Calculated properties

DFT (PBEsol) predicts that Ge<sub>P</sub> (site 3 of 6) in In<sub>5</sub>Al<sub>2</sub>NP<sub>6</sub> (P1) (1 of 12 replaced) has a ΔE<sub>sub</sub> of 1.89 eV.
hybrid DFT (HSE06) predicts that Pd substituting for Mg in geikielite (MgTiO3) (R-3) (1 in 8) has a ΔE<sub>sub</sub> of 5.85 eV.
MS0 gives La<sub>Ba</sub> (13-fold site) in Ba<sub>5</sub>GaSi<sub>2</sub> (Fmmm) (1 of 20 replaced) (remark: doubtful: it includes the strain energy of another functional's geometry) a ΔE<sub>sub</sub> of -0.21 eV.
AM05 predicts that In<sub>Si</sub> in Be<sub>2</sub>SnSiP<sub>4</sub> (I-4) (1 of 5 replaced) (remark: doubtful: it includes the strain energy of another functional's geometry) has a ΔE<sub>sub</sub> of 1.19 eV.
DFT (PBEsol) gives Pt<sub>Cu</sub> in CaCu<sub>2</sub>Si (P6<sub>3</sub>/mmc) (1 of 16 replaced) a ΔE<sub>sub</sub> of -1.09 eV.
DFT (LDA) predicts that La<sub>K</sub> in KNbO<sub>3</sub> (Pm) (1 of 6 replaced) (remark: doubtful: it includes the strain energy of another functional's geometry) has a ΔE<sub>sub</sub> of -3.72 eV.
DFT (r2SCAN) predicts that Zr substituting for V in Nb2VMo (F-43m) (1 in 8) has a ΔE<sub>sub</sub> of 0.55 eV.
DFT (PBEsol) predicts that O<sub>N</sub> in Ti<sub>6</sub>CN<sub>2</sub> (P4<sub>2</sub>/mnm) (1 of 8 replaced) has a ΔE<sub>sub</sub> of -1.56 eV.
hybrid DFT (HSE06) gives Cd<sub>Ga</sub> (site 3 of 3) in Ga<sub>7</sub>P<sub>3</sub>As<sub>4</sub> (R3) (1 of 14 replaced) (remark: doubtful: it includes the strain energy of another functional's geometry) a ΔE<sub>sub</sub> of 1.82 eV.
optB86b-vdW gives Bi<sub>W</sub> in WMo<sub>3</sub>Se<sub>7</sub>Te (P3m1) (1 of 4 replaced) (remark: doubtful: it includes the strain energy of another functional's geometry) a ΔE<sub>sub</sub> of 4.85 eV.
DFT (PBEsol) gives Re<sub>Mo</sub> in TaVMoRu (P4mm) (1 of 8 replaced) a ΔE<sub>sub</sub> of -0.37 eV.
DFT (r2SCAN) gives Cu<sub>Co</sub> (6-fold site) in Co<sub>2</sub>Al<sub>5</sub> (P6<sub>3</sub>/mmc) (1 of 8 replaced) a ΔE<sub>sub</sub> of 1.22 eV.